DFT results

Task: estimate the MACE-MPA-0 (machine-learned potential) result for ScZrTi₂P₂ [I4mm] (remark: without LO-TO splitting).
Answer: highest zone-center phonon frequency 327 cm-1

Q: What does r²SCAN give for Ca₄Bi₂O [I4/mmm]?
A: The volume is 26.4 Å³/atom.

Task: estimate the HSE result for Ba₂AlGa₃O₈ [P1].
Answer: formation energy -2.52 eV/atom

Task: estimate the PBEsol0 result for NiCrF₆ [R3̄] (lattice fixed to that of NiMoF₆).
Answer: theoretical band gap 3.43 eV

Task: estimate the HSE result for TiRuRhSn [F4̄3m] (remark: doubtful: it includes the strain energy of another functional's geometry).
Answer: formation energy -0.78 eV/atom

Task: estimate the GGA-PBEsol result for TaAlSi [Fdd2].
Answer: bulk modulus 169 GPa

Task: estimate the r²SCAN result for Ru₃RhAu₄ [C222].
Answer: volume 15.4 Å³/atom

Task: estimate the rVV10 result for NaSbOCl₄ [C2/m] (remark: doubtful).
Answer: lowest optical phonon at the zone centre (negative if imaginary) -79.90 cm⁻¹

Q: What does SCAN give for CaLu₃ [P6̄m2]?
A: The density of states within about 0.2 eV of the Fermi level is 1.457 states/eV per atom and the mean Fermi velocity is 1.401 10⁵ m/s.

Task: estimate the HSE result for ordered Cd₀.₅Mg₀.₅S [Pmn2₁] (under uniaxial strain of +2.4% in the [001] direction, other dimensions fixed).
Answer: theoretical smallest direct gap 2.931 eV

Task: estimate the r²SCAN+D3(BJ) result for InAlSe₃ [C2/m] (at 6 GPa).
Answer: theoretical band gap 0.62 eV

Task: estimate the r²SCAN result for Ti₂MoZr₆N₃ [C2/m] (-2% uniaxial deformation along [010]).
Answer: longest distance from Mo to its first shell of neighbours 2.071 Å and mean transverse strain 0.565 %